a-InGaZnO4 (low density, 5.24 g/cc), In atom (neighbours O at 2.01, 2.07, 2.10 and 2.11 Å; nearest metal Zn at 3.02 Å; 4.81 Å from the defect) at an O vacancy holding one H (charge 0; as H on metal; the missing O was bonded to 2 In and 2 Zn; nearest metals Zn at 1.8 Å, Zn at 2.0 Å, Ga at 3.3 Å, In at 3.3 Å and In at 3.4 Å); LAK on r2SCAN geometries (remark: a learned potential made the glass; it may ionize in a larger cell; this form is never the stable one in HSE06); s-projected atomic spin population (PAW sphere) 0.002 electrons; l = 1 projected spin population in the atom's PAW augmentation sphere 0.000 electrons; d-projected spin population within the atomic PAW sphere 0.000 electrons